optB86b-vdW predicts that a bilayer of H-MoSTe (S-Mo-Te from the bottom) on H-MoSTe (Te-Mo-S from the bottom) midway between AbA BaB and AbA CbC stacking (sites lettered from the bottom, anions in capitals) (remark: not checked against measurements; sensitive to the choice of valence shells) has a total energy minus that of the AbA BaB stacking sequence of 11.78 meV per unit cell and a vertical distance between the nearest atomic planes of adjacent layers of 3.069 angstrom.